| Formula | Space group | Theory | Mean electron effective mass [electron masses] |
|---|---|---|---|
| LiH$_{3}$NBr | P2$_{1}$, monoclinic | PBEsol | 0.43 |